We ran PBEsol on HSE06 geometries on an O vacancy (charge 0; 2.8 Å into the amorphous ZrO2 from the interface; nearest its centre are O at 1.5 Å, O at 1.6 Å and Zr at 1.6 Å) in a stack of amorphous ZrO2 film on amorphous SiO2 (remark: atoms' shifts narrowly missed their lab check; one small model of the interface; includes a wider rearrangement of the stack; atoms move off their sites) and found that its defect-induced initial-state Zr 3d core-level shift for one atom 3.0 Å from the defect center is -0.51 eV, its initial-state O 1s binding-energy shift caused by the defect (one atom 3.1 Å from the defect's centre, the 4th highest in value of 4 sorts there) is -0.35 eV, its initial-state O 1s core-level shift (CLS) in binding energy due to the defect for a single atom at 3.1 Å from its centre (3rd highest in value of 4 inequivalent sites there) is -0.07 eV, its defect-induced ΔE_B(O 1s) (initial state, one atom 3.1 Å from the defect center, 2nd highest of 4 distinct values there) is 0.08 eV, its initial-state ΔBE(O 1s) due to the defect (single atom, highest ΔBE of 4 site types 3.1 Å from defect center) is 0.53 eV and its defect-induced initial-state Zr 3d core-level shift for one atom 3.1 Å from the defect center is -0.18 eV.